First-principles data

BEEF-vdW on rescaled rev-vdW-DF2 geometries predicts that Pt in place of one Mo atom 0.7 Å below the Mo(111) surface (remark: the same calculation in rev-vdW-DF2 missed its lab check on pure metals) has a substitution energy (Pt taken from solid Pt, Mo returned to solid Mo) of -0.53 eV and a segregation energy (from the like site 5.2 Å deep, negative if this site is favored) of -1.09 eV.

r2SCAN+rVV10 on rescaled rev-vdW-DF2 geometries gives one Cu atom replacing one Si atom 2.7 Å under the Si-terminated (011) face of IrSi (axes b < a < c) (remark: the same calculation in rev-vdW-DF2 missed its lab check on pure metals) a substitution energy (Cu taken from solid Cu, Si returned to solid Si) of 2.89 eV and a segregation energy (from the like site 4.5 Å deep, negative if this site is favored) of 0.17 eV.

rev-vdW-DF2 gives C in place of one N atom in the top plane of the TiN(100) surface (remark: this method missed its lab check on pure metals; run without spin, though it may be magnetic) a substitution energy (C taken from gaseous CH4 minus 2 H2, N returned to gaseous NH3 minus 3/2 H2) of 2.11 eV and a segregation energy (from the like site 4.3 Å deep, negative if this site is favored) of 0.21 eV.

RPBE on rescaled rev-vdW-DF2 geometries gives Al in place of one Rh atom 1.2 Å below the Rh(110) surface (remark: the same calculation in rev-vdW-DF2 missed its lab check on pure metals) a substitution energy (Al taken from solid Al, Rh returned to solid Rh) of -2.08 eV.